DFT results

compound & space group & theory & minimum optical phonon frequency ω_min at the Γ point (imaginary modes negative) [cm⁻¹] \\
\hline
SnInMg₆ & No. 123 & HSE03 & 68.33 \\
CuKSe & No. 63 & PET-OMat-S (machine-learned potential) & 31.72 \\